Simulation summary

GW (G₀W₀@r2SCAN) predicts that Ti3SnO8 (Immm) has a computed least direct gap of 3.46 eV, a quasiparticle weight at valence top of 0.73, a quasiparticle weight at conduction bottom of 0.75, a computed band gap with spin-orbit coupling of 3.46 eV and a computed least direct gap with spin-orbit coupling of 3.46 eV. HSE06 predicts that HfNaCsF$_6$ (P$\bar{3}$1c) has a computed least direct gap of 8.96 eV, a computed band gap with spin-orbit coupling of 8.93 eV and a computed least direct gap with spin-orbit coupling of 8.93 eV. HSE06 predicts that orthorhombic FeYO$_3$ (Pnma) has a computed least direct gap of 3.66 eV. Experimentally, it has a band gap of 2.6 eV (n-type electrode). HSE06 gives K2ZrSnSe4 (P2/m) a computed least direct gap of 0.48 eV, a computed band gap with spin-orbit coupling of 0.29 eV and a computed least direct gap with spin-orbit coupling of 0.47 eV. HSE06 gives SrNbVO6 (P3) a computed least direct gap of 4.41 eV and a computed band gap with spin-orbit coupling of 4.39 eV. HSE06 predicts that Nb$_2$MgS$_4$ (Pnnm) has a computed least direct gap of 1.41 eV and a computed band gap with spin-orbit coupling of 0.93 eV. r2SCAN+U+rVV10 predicts that InMnPbBr$_5$ (C2/c) has a computed least direct gap of 3.29 eV and a computed band gap with spin-orbit coupling of 2.76 eV. HSE06 gives HoNaCl$_4$ (P2/c) (remark: 4f levels left out) a computed least direct gap of 6.29 eV.